DFT results

Compound, Symmetry, Case, Functional, Remark, Result
one W atom on free-standing monolayer 1H-MoS2 with one S vacancy in the upper face, -, -, r2SCAN+rVV10, this method missed its lab check, energy relative to the free atom (at the transition state for passing through) -1.60 eV; energy relative to bulk W (at the transition state for passing through) 6.76 eV; energy relative to an adatom on the pristine sheet (at the transition state for passing through) 0.33 eV
bare Ru(0001), -, "band of the up-and-down vibration of H bonded to three Ru (one mode per cell) at the reacting site before the step Et* + H* → C2H6 (earlier: C2H6 dissociates at a bond to H), 1.0 nm² cell", DFT (PBEsol), not checked against measurements, "infrared intensity (per cell, field normal to the surface) 0.3 km/mol"
a-TiO2 slab with 4.1 surface OH per nm², -, "reaction O-H* + Ru(tmm)(CO)3 → O-Ru(CO)3(tmm·H)* (Ru(tmm)(CO)3 = tricarbonyl(trimethylenemethane)ruthenium) at a full inhibitor layer of bis(dimethylamino)dimethylsilane (bound by SiMe2(NMe2)2 + H* → SiC4H12N* + C2H7N; 2.0 per nm²), 1.46 nm² cell", optB88-vdW//r2SCAN+rVV10, not checked against measurements; an unconfirmed saddle; one patch of a glass that a learned potential made, "transition-state energy (relative to the separated reactants) 0.70 eV; activation barrier (from the adsorbed state) 1.48 eV; shift of the transition-state energy by the inhibitor (inhibited less uninhibited surface, each at its best site) 0.60 eV"
"substrate-free HfO2 film 8 cation layers thick, cut parallel to the (011) plane of the monoclinic P21/c crystal", -, with 1 × (O added as a peroxide) on each face per 37 Å² cell, r2SCAN+rVV10, not checked against measurements; the k-mesh can miss a band edge, ionisation energy (mean of both faces) 7.17 eV; electron affinity (mean of both faces) 3.00 eV; calculated band gap (counting any surface states) 4.2 eV
the gas-phase reaction InMe2(Me-amd) → InMe(Me-amd) + Me, -, "Me-amd: N,N'-dimethylacetamidinato", r2SCAN-D4//PBE0-D3(BJ), not checked against measurements, bond dissociation enthalpy at 298 K 245.3 kJ/mol
the gas-phase dissociative ionization e⁻ + ZrH(NHMe)3 → ZrH(NHMe)2⁺ + NHMe + 2 e⁻, -, -, r2SCAN-D4//ωB97X-D3(BJ), not checked against measurements, thermochemical threshold energy at 0 K 9.76 eV
ordered Hf0.5Zr0.5O2, "Pc, No. 7", "N_O–Va_O, polar orthorhombic phase, Hf and Zr in alternate (001) planes, charge +1, on the O site with 2 Hf at 2.04 to 2.13 Å and 1 Zr at 2.17 Å and the O site with 2 Hf at 2.13 to 2.25 Å and 2 Zr at 2.13 to 2.26 Å, atom: Zr with 5 O at 2.06 to 2.17 Å and 1 N at 2.13 Å, 2.1 Å from the defect", DFT (r2SCAN), -, Bader charge of Zr (ground state) 2.58 e; change in the Bader charge of Zr (from the perfect crystal) -0.09 e
reaction AuF(g) → Au(g) + F(g), -, -, ωB97M-V//ωB97X-D3(BJ), not checked against measurements, bond dissociation energy at 0 K 3.07 eV